Task: estimate the r²SCAN result for Ag2Au9Zn4 (P-3m1).
Answer: maximum ρλ over the transport axes 12.9 ×10⁻¹⁶ Ω m²

Q: What does r2SCAN shifted to the HSE06 gap + SOC give for rhombohedral MgPbS2 (R-3m)?
A: The calculated absorption onset relative to the band gap is 0.84 eV, the photon energy at which the direct absorption coefficient reaches 10 μm⁻¹ is 2.73 eV, the 589 nm absorption coefficient due to k-conserving transitions is 1.1 per μm and the limiting efficiency of a 0.5-micrometre-thick solar cell based on the direct absorption spectrum is 12.7 %.

Q: What does r2SCAN+rVV10 shifted to the HSE06 gap give for triclinic C24H24N10O8Zn (P-1)?
A: The calculated absorption onset relative to the band gap is 0.18 eV, the photon energy at which the direct absorption coefficient reaches 10 μm⁻¹ is 3.46 eV, the 589 nm absorption coefficient due to k-conserving transitions is 0.00 per μm and the limiting efficiency of a 0.5-micrometre-thick solar cell based on the direct absorption spectrum is 1.8 %.

Q: What does r²SCAN give for Ni2Sb3Te (Pm)?
A: The bulk modulus B is 92 GPa.

Task: estimate the r2SCAN+rVV10 result for tetragonal Bi2Y4N (I4/mmm).
Answer: intensity reflection coefficient at 450 nm 35 %, intensity reflection coefficient at 550 nm 26 %, intensity reflection coefficient at 633 nm 26 % and intensity reflection coefficient at 650 nm 28 %

Task: estimate the r²SCAN result for cubic FeCrAs (F-43m).
Answer: ΔHf -0.04 eV/atom

Task: estimate the r2SCAN+rVV10 result for monoclinic UY2Na3Se6 (C2/m).
Answer: calculated band gap Eg 0.24 eV

Task: estimate the r2SCAN+rVV10 result for orthorhombic SnLa2Te5 (Pbam).
Answer: ΔHf -1.26 eV/atom

Task: estimate the r²SCAN result for monoclinic SnHfSi2O7 (C2).
Answer: ΔHf -2.87 eV/atom

Task: estimate the HSE result for trigonal Cs3SrB2O6 (P-3m1).
Answer: calculated band gap Eg 0.00 eV

Task: estimate the r2SCAN+rVV10 result for monoclinic SnRb3S3 (C2/m).
Answer: density of states effective mass for electrons 1.5 mₑ, 300 K effective density of conduction-band states NC 4.5e+19 cm⁻³, energy difference between the first and second conduction bands 0.60 eV, hole effective mass mh* 1.6 mₑ, m*_DOS,h 3.2 mₑ and hole effective density of states (Nv) at room temperature 1.4e+20 cm⁻³

Task: estimate the HSE result for Rb3Pr2TbS6 (C2/m) (remark: 4f levels left out).
Answer: calculated band gap Eg 3.13 eV